According to dielectric-dependent range-separated hybrid r2SCAN, germanium ad-atom on a single freestanding sheet of 2H-phase MoSe2 (remark: the defect holds the carrier little better than the perfect sheet does; such values missed their lab check) has an E(-/0) - E_VBM of 2.45 eV, an E_CBM - E(-/0) of -0.01 eV and an absolute (0/-1) transition level (vacuum level = 0) of -3.54 eV.